{"compound": "ZrTiO4", "space_group": "P21212", "system": "(001) surface, 11.4 Å film", "method": "PBE", "specific surface energy [J/m²]": 2.15}
{"compound": "TiCo", "space_group": "Pm-3m", "system": "(110) slab, slab thickness = 6.2 Å", "method": "MACE-MPA-0 (machine-learned potential)", "specific surface energy [J/m²]": 1.88}
{"compound": "tungsten digermanide (WGe2)", "space_group": "I4/mmm", "system": "(001) slab, slab thickness = 4.1 Å", "method": "SevenNet-0 (machine-learned potential)", "specific surface energy [J/m²]": 0.69}
{"compound": "Mg2Ti3O8", "space_group": "C2/m", "system": "(100) slab, slab thickness = 14.6 Å", "method": "SevenNet-0 (machine-learned potential)", "specific surface energy [J/m²]": 0.75}
{"compound": "rocksalt hafnium mononitride", "system": "(001) slab, slab thickness = 6.8 Å", "method": "PET-MAD-S 1.6 (machine-learned potential)", "specific surface energy [J/m²]": 1.45}
{"compound": "CdHgS2", "space_group": "R3m", "system": "(11-20) slab, slab thickness = 8.3 Å", "method": "PET-MAD-S 1.6 (machine-learned potential)", "specific surface energy [J/m²]": 0.33}
{"compound": "HfSnO4", "space_group": "Cmmm", "system": "(010) slab, slab thickness = 10.2 Å", "method": "SevenNet-0+D3(BJ) (machine-learned potential)", "specific surface energy [J/m²]": 1.49}
{"compound": "wurtzite mercuric telluride", "system": "(10-10) slab, slab thickness = 8.0 Å", "method": "PBEsol+D3", "specific surface energy [J/m²]": 0.35}
{"compound": "MnCu2", "space_group": "P-3m1", "system": "(0001) surface, 6.2 Å film", "method": "PBE", "remark": "doubtful", "specific surface energy [J/m²]": 1.57}
{"compound": "Ni2MnFe", "space_group": "P4/mmm", "system": "(110) slab, slab thickness = 5.6 Å", "method": "LDA", "remark": "doubtful: it includes the strain energy of another functional's geometry", "specific surface energy [J/m²]": 2.83}
{"compound": "AlB2P3", "space_group": "P3m1", "system": "(11-20) surface, 3.4 Å film", "method": "PET-OMAD-S+D3(BJ) (machine-learned potential)", "specific surface energy [J/m²]": 1.21}
{"compound": "rocksalt magnesia", "system": "(110) slab, slab thickness = 7.5 Å", "method": "SevenNet-l3i5 (machine-learned potential)", "specific surface energy [J/m²]": 2.08, "observed": "MgO (Fm-3m): mean surface energy = 1 J/m² (298 K, in vacuum or inert gas)"}
{"compound": "In2TeS", "space_group": "Pmn2_1", "system": "(100) slab, slab thickness = 6.3 Å", "method": "RPBE", "remark": "doubtful: it includes the strain energy of another functional's geometry", "specific surface energy [J/m²]": 0.26}
{"compound": "AgCuSn", "space_group": "I4/mmm", "system": "(001) slab, slab thickness = 12.6 Å", "method": "PET-OMat-S (machine-learned potential)", "specific surface energy [J/m²]": 0.46}
{"compound": "manganese(II) telluride (MnTe)", "space_group": "Fm-3m", "system": "(110) slab, slab thickness = 7.9 Å", "method": "PBEsol", "remark": "not the ground state", "specific surface energy [J/m²]": 0.63}
{"compound": "VAu4", "space_group": "I4/m", "system": "(110) surface, 9.2 Å film", "method": "rSCAN", "remark": "doubtful: it includes the strain energy of another functional's geometry", "specific surface energy [J/m²]": 1.12}
{"compound": "rocksalt zinc(II) oxide", "space_group": "Fm-3m", "system": "(110) slab, slab thickness = 4.6 Å", "method": "LDA", "remark": "doubtful: it includes the strain energy of another functional's geometry", "specific surface energy [J/m²]": 2.02}
{"compound": "CuInSeS", "space_group": "Cc", "system": "(010) slab, slab thickness = 4.0 Å", "method": "PBE", "remark": "doubtful: it includes the strain energy of another functional's geometry", "specific surface energy [J/m²]": 0.34}
{"compound": "WPSb", "space_group": "Cmc2_1", "system": "(010) slab, slab thickness = 12.1 Å", "method": "PET-OMat-S (machine-learned potential)", "specific surface energy [J/m²]": 0.85}
{"compound": "zincblende mercuric selenide", "system": "(110) slab, slab thickness = 4.4 Å", "method": "PBE", "specific surface energy [J/m²]": 0.09}
{"compound": "w-boron nitride", "system": "(10-10) slab, slab thickness = 19.9 Å", "method": "PBE", "specific surface energy [J/m²]": 1.93}
{"compound": "LiAlO2", "space_group": "P41212", "system": "(001) surface, 11.0 Å film", "method": "PET-MAD-S 1.6 (machine-learned potential)", "specific surface energy [J/m²]": 1.83}
{"compound": "CoPtNiAl3", "space_group": "C2/m", "system": "(110) surface, 4.9 Å film", "method": "MACE-MPA-0 (machine-learned potential)", "specific surface energy [J/m²]": 1.59}
{"compound": "L12 Fe3Pt", "space_group": "Pm-3m", "system": "(111) surface, 6.4 Å film", "method": "PBEsol", "specific surface energy [J/m²]": 2.25}
{"compound": "β-MoB2", "space_group": "R-3m", "system": "(11-20) surface, 6.0 Å film", "method": "LDA", "remark": "doubtful: it includes the strain energy of another functional's geometry", "specific surface energy [J/m²]": 3.54}
{"compound": "RbLiO", "space_group": "P6_3/mmc", "system": "(11-20) slab, slab thickness = 6.8 Å", "method": "r2SCAN+rVV10", "remark": "doubtful: it includes the strain energy of another functional's geometry", "specific surface energy [J/m²]": 0.65}
{"compound": "zincblende gallium(III) phosphide", "system": "(110) slab, slab thickness = 7.7 Å", "method": "PBE", "specific surface energy [J/m²]": 0.73, "observed": "surface energy = 1.5 J/m² (single crystal, (110) face, indentation bend fracture)"}
{"compound": "InGaP2", "space_group": "P3m1", "system": "(11-20) slab, slab thickness = 4.0 Å", "method": "revPBE", "remark": "doubtful: it includes the strain energy of another functional's geometry", "specific surface energy [J/m²]": 0.37}
{"compound": "ε-iron monosilicide", "system": "(001) slab, slab thickness = 4.4 Å", "method": "MACE-MPA-0 (machine-learned potential)", "specific surface energy [J/m²]": 1.98}
{"compound": "W", "space_group": "Im-3m", "system": "(111) surface, 5.5 Å film", "method": "PET-OMAD-S (machine-learned potential)", "specific surface energy [J/m²]": 3.67, "observed": "W (Im-3m): mean surface energy = 2.9 J/m² (crystal-vapor)"}
{"compound": "BaSn3", "space_group": "P6_3/mmc", "system": "(0001) slab, slab thickness = 10.8 Å", "method": "PBEsol", "specific surface energy [J/m²]": 0.41}
{"compound": "SnGeO4", "space_group": "Cmmm", "system": "(010) slab, slab thickness = 13.1 Å", "method": "PBE", "remark": "doubtful: it includes the strain energy of another functional's geometry", "specific surface energy [J/m²]": 0.88}